Computed values

## Cs3AgSn4 (Pmmn), (120) surface
r2SCAN+rVV10 results
remark: perhaps lowered by a distortion
specific surface energy: 0.3 J/m2

## Ti2Nb2GaC3 (P63/mmc), neutral missing carbon atom (v_C), C-rich conditions
r2SCAN results
E_form: 0.2 eV

## SrHfO3 (R-3)
HSE06 results
calculated VBM–CBM gap: 6.2 eV
experimental value: SrHfO3 (cubic perovskite, Pm-3m): band gap = 6.1 eV

## Ba2Pt3Ga5 (Ibam)
r2SCAN results
enthalpy of formation: -0.8 eV/atom

## Li2Pd5Si (Pbam)
r2SCAN results
net spin moment: 0.0 μ_B/atom

## Hf2Ni2Sn (P42/mnm)
r2SCAN results
compression modulus: 155 GPa

## Cu6Zn3Sn3Se4S8 (Cm), carbon interstitial (C_i)
r2SCAN, against HSE06's band edges results
depth of the donor charge transition level from the CBM: 0.61 eV
ionisation energy of the defect's deepest level with respect to the closer band edge: 0.32 eV

## BiAl2Se4 (P4/nnc)
r2SCAN+rVV10 results
Wulff shape elongation: 1.88
flatness of the Wulff construction: 1
proportion of the equilibrium particle surface occupied by the dominant facet type: 39 %
Wulff-averaged surface energy: 0.45 J/m2
E_form (5 nm NP): -0.754 eV/atom
equilibrium crystal shape (ECS) sphericity Ψ: 0.90